{"formula": "monoclinic zirconium oxide", "case": "Cl_{O}–H_{i} center, charge +1, spin 1/2, on the O site with 3 Zr at a mean 2.09 Å, about C1 symmetry, nucleus: Cl with 3 Zr at 2.44 to 2.64 Å and 4 O at 2.65 to 2.81 Å, part of the defect, 2.44 Å from the atom with the most spin", "xc": "PBEsol on HSE06 geometries", "remark": "this charge is never the stable one", "quadrupole coupling eQVzz/h of ³⁵Cl [MHz]": 10.8, "net spin on the atom (in its Voronoi cell) [electrons]": 0.018}